Simulation summary

α-Si3N4 in P31c (+1.6% biaxial strain in the (0001) plane) was studied in LDA, where its hole mass (harmonic mean over directions) equals 1.287 m_e, its energy relative to the unstrained cell equals 7.835 meV/atom and its mean in-plane stress, positive in tension equals 7.639 GPa.